DFT results

formula & symmetry & method & remark & energy of mixing from Tl2InTiCl6 and K2InTiCl6 in the R-3 structure [meV/atom] \\
\hline
KTlInTiCl6 & R3 & DFT-LDA & doubtful: it includes the strain energy of another functional's geometry & 1.194 \\